DFT results

α-cristobalite SiO2(101) with 4.9 single silanols per nm², reaction O-H* + SiH4 → O-SiH3* + H2 (first ligand exchange), 1.63 nm² cell by HSE06-D3(BJ)//r2SCAN+rVV10 (remark: r2SCAN+rVV10 missed its lab check on barriers) => activation energy from the adsorbed state 1.62 eV, E<sub>TS</sub> relative to separated reactants 1.35 eV, reverse barrier height with respect to the products in their adsorbed state 2.28 eV, maximum uphill energy along the full pathway through desorption, from any state to any later one 1.62 eV